DFT results

monoclinic Al$_{2}$Cu$_{2}$SeS$_{3}$ (C2) was studied in HISS, where its transverse speed of sound in a polycrystal equals 3.086 km/s and its elastic Debye temperature equals 382.9 K.
monoclinic TlRbS$_{5}$ (Cm) was studied in DFT (LDA), where its transverse speed of sound in a polycrystal equals 1.594 km/s and its elastic Debye temperature equals 181.0 K.
Ca4MgCdPd4 (C2/m) was studied in PET-OMAD-S (machine-learned potential), where its transverse speed of sound in a polycrystal equals 2.183 km/s and its elastic Debye temperature equals 259.4 K.
monoclinic Sc$_{3}$YGe$_{4}$ (Cm) was studied in SevenNet-0 (machine-learned potential), where its transverse speed of sound in a polycrystal equals 2.070 km/s and its elastic Debye temperature equals 255.0 K.
tetragonal AlFe$_{6}$Ge (P4/mmm) was studied in DFT-PBEsol, where its transverse speed of sound in a polycrystal equals 3.195 km/s and its elastic Debye temperature equals 470.7 K.
Within PET-OMAD-S (machine-learned potential), Sr3CaHg8 (Cm) is found to have a transverse speed of sound in a polycrystal of 1.232 km/s and an elastic Debye temperature of 137.9 K.
beta-cristobalite SiO2 (I-42d) was studied in DFT-r2SCAN, where its transverse speed of sound in a polycrystal equals 3.847 km/s and its elastic Debye temperature equals 504.0 K. Measurements on SiO2 (amorphous) find a transverse speed of sound of 3.76 km/s. Measurements on SiO2 (quartz) find a Debye temperature of 567 K (298 K, from elastic constants, from room-temperature elastic data).
MgHgTe2 (P-4m2) was studied in DFT-PBEsol, where its transverse speed of sound in a polycrystal equals 1.459 km/s and its elastic Debye temperature equals 150.8 K.